Task: estimate the HSE06 + SOC result for the In$_{0.3125}$Ga$_{0.6875}$As$_{0.1875}$Sb$_{0.8125}$/In$_{0.375}$Al$_{0.625}$As$_{0.375}$Sb$_{0.625}$ interface grown on GaSb(001).
Answer: electron barrier from the first layer into the second 0.495 eV, hole barrier from the first layer into the second 0.405 eV, calculated first layer's gap 0.292 eV and calculated second layer's gap 1.19 eV

Task: estimate the HSE06 + SOC result for the GaSb$_{0.9375}$As$_{0.0625}$/AlAs interface grown on In$_{0.49}$Ga$_{0.51}$As(110).
Answer: electron barrier from the first layer into the second 0.0792 eV, hole barrier from the first layer into the second 1.36 eV, calculated first layer's gap 0.384 eV and calculated second layer's gap 1.83 eV

Q: What does HSE06 + SOC give for the Ga$_{0.25}$In$_{0.75}$As/AlSb interface grown on GaSb(001)?
A: The electron barrier from the first layer into the second is 1.39 eV, the hole barrier from the first layer into the second is -0.123 eV, the calculated first layer's gap is 0.194 eV and the calculated second layer's gap is 1.46 eV.

Q: What does HSE06 + SOC give for Al0.3125Ga0.6875As/ZnSe0.8125Te0.1875 on GaAs(110) (remark: this method failed a lab check: barrier for electrons)?
A: The electron barrier from the first layer into the second is -0.138 eV.

Task: estimate the HSE06 + SOC result for the Ge$_{0.9375}$Si$_{0.0625}$/Ge$_{0.21875}$Si$_{0.78125}$ interface grown on Si$_{0.375}$Ge$_{0.625}$(001).
Answer: electron barrier from the first layer into the second -0.536 eV, hole barrier from the first layer into the second 0.555 eV, calculated first layer's gap 0.769 eV and calculated second layer's gap 0.789 eV

Q: What does HSE06 + SOC give for the Ga$_{0.0625}$In$_{0.9375}$As/Al$_{0.5}$In$_{0.5}$As interface grown on InAs(001)?
A: The electron barrier from the first layer into the second is 0.627 eV, the hole barrier from the first layer into the second is 0.123 eV, the calculated first layer's gap is 0.277 eV and the calculated second layer's gap is 1.03 eV.

Q: What does HSE06 + SOC give for the Ga$_{0.75}$Al$_{0.25}$As/GaSb$_{0.4375}$As$_{0.5625}$ interface grown on GaAs(001)?
A: The electron barrier from the first layer into the second is -0.0217 eV, the hole barrier from the first layer into the second is -0.736 eV, the calculated first layer's gap is 1.62 eV and the calculated second layer's gap is 0.866 eV.

Task: estimate the HSE06 + SOC result for the In$_{0.3125}$Ga$_{0.6875}$As$_{0.25}$Sb$_{0.75}$/AlSb$_{0.875}$As$_{0.125}$ interface grown on GaSb(001).
Answer: electron barrier from the first layer into the second 0.789 eV, hole barrier from the first layer into the second 0.406 eV, calculated first layer's gap 0.313 eV and calculated second layer's gap 1.51 eV

Q: What does HSE06 + SOC give for the GaSb$_{0.4375}$As$_{0.5625}$/Al$_{0.875}$In$_{0.125}$As interface grown on AlAs$_{0.75}$Sb$_{0.25}$(001)?
A: The electron barrier from the first layer into the second is 0.167 eV, the hole barrier from the first layer into the second is 0.875 eV, the calculated first layer's gap is 0.796 eV and the calculated second layer's gap is 1.84 eV.

Q: What does HSE06 + SOC give for the Ga$_{0.5625}$In$_{0.4375}$As/Al$_{0.625}$Ga$_{0.375}$As$_{0.8125}$Sb$_{0.1875}$ interface grown on In$_{0.25}$Al$_{0.75}$As(001)?
A: The electron barrier from the first layer into the second is 0.810 eV, the hole barrier from the first layer into the second is 0.162 eV, the calculated first layer's gap is 0.743 eV and the calculated second layer's gap is 1.71 eV.

Task: estimate the HSE06 + SOC result for the Mg$_{0.0625}$Zn$_{0.9375}$Se/AlAs interface grown on GaAs(110) (remark: this method failed a lab check: barrier for electrons).
Answer: electron barrier from the first layer into the second 0.183 eV

Task: estimate the HSE06 + SOC result for the Hg$_{0.0625}$Cd$_{0.9375}$S$_{0.25}$Se$_{0.75}$/MgSe interface grown on ZnTe(001).
Answer: electron barrier from the first layer into the second 1.35 eV, hole barrier from the first layer into the second 0.667 eV, calculated first layer's gap 1.37 eV and calculated second layer's gap 3.39 eV